Within DFT-PBEsol, Au₅Ag₆Cu (#71) is found to have a bulk modulus B of 145 GPa.
Within MEAM (force field), Mn₂Fe₁₀CoNi (#38) is found to have a bulk modulus B of 171 GPa.
Pt4Zn3Ga (I4/mmm) was studied in PET-OMat-S (machine-learned potential), where its bulk modulus B equals 174 GPa.
Within DFT-PBEsol, Zr2GaC (R3m) is found to have a bulk modulus B of 134 GPa.
Within DFT-PBEsol, Sc₃SiTe₂ (#12) is found to have a bulk modulus B of 73 GPa.
ordered FrNa₀.₂₅Li₀.₇₅Te (#121) was studied in PET-MAD-S 1.6 (machine-learned potential), where its bulk modulus B equals 13 GPa.
ordered Cu₂HgSiS₂Te₀.₅Se₁.₅ (#1) was studied in PET-OMat-S (machine-learned potential), where its bulk modulus B equals 62 GPa.
Within DFT-PBEsol, ordered Sc₀.₅In₀.₂₅Al₀.₂₅N (#123) is found to have a bulk modulus B of 201 GPa.
Within PET-MAD-S 1.6 (machine-learned potential), Be₃ZnTe₂S₂ (#35) is found to have a bulk modulus B of 68 GPa.
In₆AlN₇ (#160) was studied in PET-OMat-S (machine-learned potential), where its bulk modulus B equals 126 GPa.
BaSiTe₃ (#2) was studied in MACE-MPA-0+D3(BJ) (machine-learned potential), where its bulk modulus B equals 25 GPa.
Within DFT-PBEsol, IrCoGe4 (P4/mmm) is found to have a bulk modulus B of 147 GPa.
Within MACE-MPA-0 (machine-learned potential), HfTiNiSi2 (Pmc21) is found to have a bulk modulus B of 160 GPa.
Within DFT (r2SCAN), Ba₂Sr₂P₂O (#139) is found to have a bulk modulus B of 50 GPa.
Within MACE-MPA-0 (machine-learned potential), Ta₄CoIr₃Ge₄ (#160) is found to have a bulk modulus B of 158 GPa.
Within MACE-MPA-0 (machine-learned potential), YNbN₂O (#26) is found to have a bulk modulus B of 118 GPa.
Within Stillinger-Weber (force field), ordered Cd₀.₆Zn₀.₄Se (#8) is found to have a bulk modulus B of 59 GPa.
Within PET-OMAD-S (machine-learned potential), Hf₃Sc₃Ru₄Ga₂ (#139) is found to have a bulk modulus B of 139 GPa.
Within DFT (r2SCAN), Cu₃ScIn₂O₆ (#12) is found to have a bulk modulus B of 142 GPa.
Within PET-MAD-S 1.6 (machine-learned potential), MgPd₂As (#62) is found to have a bulk modulus B of 116 GPa.
Ti₂PtSi₂ (#127) was studied in PET-MAD-S 1.6 (machine-learned potential), where its bulk modulus B equals 155 GPa.
TaRu₃Si₂ (#123) was studied in MACE-MPA-0 (machine-learned potential), where its bulk modulus B equals 268 GPa.
RbAgGaF6 (C2) was studied in DFT-PBEsol, where its bulk modulus B equals 29 GPa.
Within MEAM (force field), Mn₅Co (#189) is found to have a bulk modulus B of 148 GPa.